* Hg4 Sb1 in R-3m: PBE+D3(BJ) DOS near EF (about ±0.2 eV) 0.372 states/eV per atom
* Mo2 Nb1 Zr1 in P2/m: vdW-DF-cx DOS near EF (about ±0.2 eV) 1.068 states/eV per atom
* H2PtO2 in P-3m1: rev-vdW-DF2 DOS near EF (about ±0.2 eV) 0.365 states/eV per atom
* Sr2ZnOsO6 in Fm-3m: PBEsol DOS near EF (about ±0.2 eV) 0.370 states/eV per atom, spin polarisation in the vicinity of the Fermi level 78.98 %, maximum local spin moment 1.271 μB
* Fe2 Ni1 in Cmme: rSCAN DOS near EF (about ±0.2 eV) 0.744 states/eV per atom, spin polarisation in the vicinity of the Fermi level -61.29 %, maximum local spin moment 2.766 μB
* Ge6 Ta2 W1 in C222: LDA DOS near EF (about ±0.2 eV) 0.285 states/eV per atom
* HfTaNbC3 in P3m1, -1% uniaxial strain along [0001]: PBEsol DOS near EF (about ±0.2 eV) 0.273 states/eV per atom
* Cd2 Li1 in P6/mmm: PBE DOS near EF (about ±0.2 eV) 0.306 states/eV per atom, average band velocity magnitude at EF 10.14 10⁵ m/s
* Nb1 S4 V1 in Cmmm: PBE DOS near EF (about ±0.2 eV) 0.653 states/eV per atom
* Al2 Nb1 Ni4 Ti1 in R-3m: PBE DOS near EF (about ±0.2 eV) 0.840 states/eV per atom
* C4 Ge1 Sn5 in P3m1: rev-vdW-DF2 DOS near EF (about ±0.2 eV) 0.226 states/eV per atom
* FeSe in P4/nmm, +3% uniaxial strain along [110], other dimensions held: PBE (remark: doubtful) DOS near EF (about ±0.2 eV) 0.727 states/eV per atom, average band velocity magnitude at EF 2.460 10⁵ m/s